According to r²SCAN, B5AlN3Sb3 (Pm) (remark: doubtful: it includes the strain energy of another functional's geometry) has a formation energy of 0.2 eV/atom.
At the r²SCAN level, Cu3FeSb2 (P4mm) (remark: doubtful: it includes the strain energy of another functional's geometry) shows a formation energy of 0.1 eV/atom.
At the PBE+D3 level, HgMg3S3Te (Cm) shows a formation energy of -1.1 eV/atom.
According to RPBE, Zn8S7Se (P3m1) (remark: doubtful: it includes the strain energy of another functional's geometry) has a formation energy of -0.7 eV/atom.